First-principles data

* gas-phase ion-pair formation e⁻ + Zn(SMe) → Zn⁺ + SMe⁻ + e⁻: r2SCAN-D4//ωB97X-D3(BJ) (remark: not checked against measurements) 0 K thermochemical limit for the reaction 8.83 eV
* amorphous SiO2 with a methylated surface, used as a model of SiOCH, having 2.8 Si-CH3 and 1.4 OH per square nanometer, reaction [C10H22Si]H* + RuO4 → [C10H22Si]ORuO2(OH)* at a full inhibitor layer of (dimethylamino)dimethyl(octyl)silane (bound by SiMe2(nOct)(NMe2) + H* → SiC10H23* + C2H7N; 0.7 per nm²), in-plane cell area 1.45 nm², pressure of the gas 10 Pa: transition-state theory on r2SCAN+rVV10 (remark: not checked against measurements; one patch of a glass that a learned potential made; the slab may have a lower form; with estimated vibrations) Ea(from adsorbed state, 250 °C) in the Arrhenius rate law 0.86 eV, log10 A (s⁻¹), reaction from the adsorbed state, 250 °C 12.1, log10 of the forward rate constant from the adsorbed state (s⁻¹) at 250 °C 3.8, base-10 logarithm of the reverse rate coefficient in s⁻¹ at 250 °C 0.9, log₁₀ of the forward reaction rate per surface site (s⁻¹) at 250 °C, back reaction ignored -4.2
* clean Cu(100) surface after uptake of 3.9 Cl atoms/nm², removal of one surface atom as Cu(g), simulation cell with a 1.01 nm² cross-section parallel to the surface: RPBE//r2SCAN+rVV10 (remark: not checked against measurements; an upper bound) ΔE_removal at the most favorable site found, with any ligands drawn from the surface 3.15 eV
* monoclinic hafnium dioxide, P_Hf defect, net magnetization 0 μB (q = +1), 1 μB (q = 0), metastable geometry for q = +1: r2SCAN + one-dimensional multiphonon theory with HSE06 coupling (remark: one charge is never the lowest (negative U); the carrier changes its orbital on the way; one vibration describes it poorly; from an extrapolated curve; other routes probably dominate; such values missed their lab check badly, and real capture can be far faster) electron trapping cross-section at 300 K, direct multiphonon mechanism, trap charge +1 before capture 3.1e-16 cm²
* amorphous indium gallium oxide with an atomic In:Ga ratio of 1:1, Ga atom (bonded to 4 O; 2.75 Å from the defect) at an O vacancy holding one H (charge +1; as H on metal; the missing O was bonded to 1 In and 3 Ga; nearest metals Ga at 1.8 Å, In at 2.0 Å, Ga at 2.5 Å, Ga at 2.7 Å and Ga at 3.0 Å): LAK on r2SCAN geometries (remark: such values missed their lab check; a learned potential made the glass) C_Q(⁷¹Ga) -17.4 MHz
* monoclinic Hf0.5Zr0.5O2 (P21/c) with 3.12% of its metal sites occupied by Ge and 1.56% of its O sites empty, the vacancies being uncompensated, cell and ions relaxed to zero stress, single Zr16Hf15GeO63 SQS cell: r2SCAN+rVV10 effective number of nearest neighbors of O 3.4, mean bond length at O sites 2.129 Å
* W(110) (clean surface), reaction Hf(OtBu)4 → C16H35HfO4* + H* (by C-H scission; Hf(OtBu)4 = tetrakis(tert-butoxo)hafnium) at a full inhibitor layer of 3-hexyne (bound by hexyne → C6H9* + ½ H2; 3.4 per nm²), cell footprint 1.48 nm²: r2SCAN+rVV10 Bader charge of the reacting C atom at the transition state -0.27 e, Bader charge of the reacting H atom at the transition state -0.19 e
* homoepitaxial Ag cluster of 3 atoms on Ag(111), most stable configuration found, no reaction with the surface: r2SCAN+rVV10 (remark: this method missed its lab check) energy gain per atom on clustering of isolated adatoms (positive if clustering is favourable) 0.16 eV, energy to remove one atom from the cluster as an isolated adatom 0.33 eV, energy per atom relative to the bulk metal 0.62 eV, per-atom atomization energy of the supported cluster, to free atoms and the bare surface 2.55 eV
* YNiIn2 [Cmcm], r2SCAN-optimized geometry with lattice parameters a < c < b: DFT (PBEsol) Fermi velocity averaged over the Fermi surface 5.04 ×10⁵ m/s
* polar orthorhombic (Pca21) Hf0.5Zr0.5O2 with Y on 6.25% of the cation sites and compensating vacancies on 1.56% of the O sites, (111) film at +2% biaxial strain, one quasi-random Hf15Zr15Y2O63 cell, lowest unconstrained path found for polarization reversal in 32 formula units: HSE06 on r2SCAN+rVV10 geometries calculated VBM–CBM gap (at the transition state) 5.29 eV
* (0001)-oriented β-Si3N4 capped with Cl and NH at respective areal densities of 6.0 and 6.0 per nm², etch step (*N)2(*NH)SiCl + H2O(g) → (*N)2(*NH)Si(OH) + HCl(g) (H2O replacing Cl), computational cell spanning 1.50 nm² in the surface plane: transition-state theory on HSE06-D3(BJ)//r2SCAN+rVV10 with a ωB97M-V cluster correction (remark: r2SCAN+rVV10 missed its lab check on barriers) log10 of the forward rate per vacant site (s⁻¹) from the gas at a reactant partial pressure of 1 Torr and 25 °C -20.6, log10 of the forward rate per vacant site (s⁻¹) from the gas at a reactant partial pressure of 1 Torr and 250 °C -11.1, log10 of the forward rate per vacant site (s⁻¹) from the gas at a reactant partial pressure of 1 Torr and 600 °C -5.9, log base 10 of the per-second reaction rate constant of the adsorbed species at 25 °C -14.2
* wurtzite AlN [P63mc], vacancy of N, in its lowest form at each charge: DFT (r2SCAN) (remark: not checked against measurements) lowest principal value of the force dipole tensor at defect charge q = +1, Fermi level at the top of the valence band (positive when it dilates the crystal) -3.5 eV, middle principal elastic dipole moment at charge +1, Fermi level at VBM (sign convention: positive expands the crystal) -3.5 eV, elastic dipole tensor, max. principal value (q = +1, EF at VBM, > 0 for expansion) 5.0 eV